{"compound": "α-cristobalite SiO₂(101) surface with 4.9 single silanol groups per nm²", "system": "C atom (in C8H21HfN2; bonded to 3 H and C; one of 4 alike) of the adsorbed product of the step O-Hf(NEt2)3* → O-HfH(NEt2)2* + EtN=CHMe (earlier: Hf(NEt2)4 binds at O-H and loses NEt2 as HNEt2), adsorption density 0.61 nm⁻²", "method": "HSE06 ΔSCF on r2SCAN+rVV10 geometries", "remark": "not checked against measurements; the product may have lower forms", "core-level C 1s binding-energy shift (relative to C bonded to 3 H and C in gaseous Hf(NEt2)4) [eV]": 0.03}